DFT results

DFT (r2SCAN) gives the (010) surface of IrIn2 (Fddd) (ending in half a plane of Ir2In2 over In) a surface energy of 1.03 J/m2.
r2SCAN+U predicts that the CaCrP$_2$O$_7$(100) surface (P$\bar{1}$, No. 2) (terminated by O over O, O and Ca, from the bulk band edges) has an ionization energy of 5.47 eV.